intermetallic Pd2CuAl(100) (space group I4/mmm), 6.0 Å thick by HSE → work function 4.52 eV
Mg4In3 (space group P63/m), (0001) surface, 7.9 Å film by HSE → work function 3.81 eV
barium lanthanum telluride BaLaTe2 (space group R-3m), (11-20) facet, 11.6 Å thick by optB86b-vdW → work function 2.71 eV
gold tin antimonide AuSn4Sb2 (space group C2/m), (100) facet, 11.9 Å thick by v2-sregTM → work function 4.09 eV
CrRh2 (space group Cmcm), (010) surface, 13.7 Å film by DFT-LDA → work function 5.36 eV
ScCoGe, (10-10) film, about 11 Å thick (on the ordered crystal's own axes) by GGA-PBEsol → work function 3.68 eV
Cr4ZnC2P (space group P-6m2), (11-20) surface, 4.3 Å film by DFT-LDA → work function 4.51 eV
intermetallic Ca3Pt4Ga2(110) (space group C2/m), 7.8 Å thick by mTASK → work function 2.66 eV